Computed values

crystal	case	method	remark	result
bare (110)-oriented tantalum surface	surface Ta atom (bonded to 10 Ta, and to N of the adsorbate; 0.3 Å above the adsorbate-free surface's top heavy atom) beside intact adsorbed SiMe3(NMe2), adsorption density 0.81 nm⁻²	RPBE ΔSCF on r²SCAN+rVV10 geometries	its lab check passed, but had no case like this	binding energy of the Ta 4f7/2 photoemission line (zero at the Fermi level, calibrated using one measured line) 22.27 eV; Ta 4f7/2 chemical shift referenced to the substrate's own Ta 4f7/2 line 0.70 eV
bare θ-TaN(0001), ending in Ta	surface Ta atom (bonded to 3 N, and to Cl and Hf of the adsorbate; level with the adsorbate-free surface's top heavy atom; one of 2 alike) beside reacted HfCl4 (split into Cl2Hf (on Ta) and 2 × Cl (on Ta)), adsorption density 1.12 nm⁻²	r²SCAN ΔSCF on r²SCAN+rVV10 geometries	its lab check passed, but had no case like this; the surface is metastable, as it has a lower form; its calibration, in a metal, may not carry over; other products may be lower	binding energy of the Ta 4f7/2 photoemission line (zero at the Fermi level, calibrated using one measured line) 22.44 eV
hydroxylated (0001) surface of α-Al2O3 with a bridging OH density of 15.3 nm⁻²	Ta atom (in Cl3Ta; bonded to 3 Cl, and to 3 O of the surface) of the adsorbed product of the step O-H* + O-TaCl4* → (O)2TaCl3* + HCl (earlier: TaCl5 binds at O-H and loses Cl as HCl), adsorption density 0.73 nm⁻²	PBEsol ΔSCF on r²SCAN+rVV10 geometries	its lab check passed, but had no case like this; its calibration, in a metal, may not carry over; the product may have lower forms; less sure for a transition metal in a compound	Ta 4f7/2 binding energy (referenced to the vacuum level of the adsorbate-free surface, calibrated to one measured line) 30.00 eV
bare (111)-oriented rhodium surface	Ta atom (in Cl4Ta; bonded to 4 Cl, and to 3 Rh of the surface) of the adsorbed product of the step TaCl5 → TaCl4* + Cl*, adsorption density 1.01 nm⁻²	RPBE ΔSCF on r²SCAN+rVV10 geometries	its lab check passed, but had no case like this; its calibration, in a metal, may not carry over; the product may have lower forms; less sure for a transition metal in a compound	binding energy of the Ta 4f7/2 photoemission line (zero at the Fermi level, calibrated using one measured line) 24.14 eV